DFT results

| formula | space group | method | result |
|---|---|---|---|
| InNaTe4Zn2 | I-42m | r2SCAN+rVV10 | nearest neighbours (Zn–Te) 2.67 Å; nearest neighbours (In–Te) 2.80 Å; nearest neighbours (Na–Te) 2.92 Å |
| ErCd | Pm-3m | DFT-r2SCAN | nearest neighbours (Er–Cd) 3.19 Å |
| Co5Cr | Cm | DFT-r2SCAN | nearest neighbours (Co–Co) 2.44 Å; nearest neighbours (Cr–Co) 2.46 Å |
| AlMg11Y | C2/m | DFT-r2SCAN | nearest neighbours (Mg–Al) 2.89 Å; nearest neighbours (Mg–Mg) 2.89 Å; nearest neighbours (Y–Mg) 3.56 Å |
| Al8Cu4Ho | I4/mmm | DFT-r2SCAN | nearest neighbours (Cu–Al) 2.54 Å; nearest neighbours (Al–Al) 2.65 Å; nearest neighbours (Ho–Al) 3.04 Å |
| BiLa5S4 | C2/m | r2SCAN+rVV10 | nearest neighbours (La–S) 2.93 Å; nearest neighbours (La–Bi) 3.16 Å |
| GaRu2Y3 | P4/mmm | DFT-r2SCAN | nearest neighbours (Y–Ru) 2.92 Å; nearest neighbours (Y–Ga) 3.09 Å |
| Au2CuMg | P4/mmm | DFT-r2SCAN | nearest neighbours (Cu–Au) 2.71 Å; nearest neighbours (Mg–Au) 2.79 Å |
| Ru5Ti4V | P4/mmm | DFT-r2SCAN | nearest neighbours (V–Ru) 2.62 Å; nearest neighbours (Ti–Ru) 2.64 Å |
| MoN3Y | Cmcm | DFT-r2SCAN | nearest neighbours (Mo–N) 1.81 Å; nearest neighbours (Y–N) 2.38 Å |
| Ba3CuS9U2 | Cm | r2SCAN+rVV10 | nearest neighbours (Cu–S) 2.27 Å; nearest neighbours (U–S) 2.51 Å; nearest neighbours (Ba–S) 3.25 Å |
| ScIr4Sn6 | I-42m | DFT-r2SCAN | nearest neighbours (Ir–Sn) 2.58 Å; nearest neighbours (Sc–Ir) 3.12 Å |
| BCsO3Sn | P213 | DFT-r2SCAN | nearest neighbours (B–O) 1.38 Å; nearest neighbours (Sn–O) 2.08 Å; nearest neighbours (Cs–O) 3.07 Å |
| Ag3Cl6I2Pu | C2/m | r2SCAN+U | nearest neighbours (Pu–Cl) 2.62 Å; nearest neighbours (Ag–Cl) 2.77 Å; nearest neighbours (Ag–I) 2.79 Å |
| AgCaCu | P-6m2 | DFT-r2SCAN | nearest neighbours (Cu–Ag) 2.56 Å; nearest neighbours (Ca–Cu) 3.18 Å |
| GeRbSe3V | P21/m | r2SCAN+rVV10 | nearest neighbours (Ge–Se) 2.41 Å; nearest neighbours (V–Se) 2.44 Å; nearest neighbours (Rb–Ge) 3.41 Å |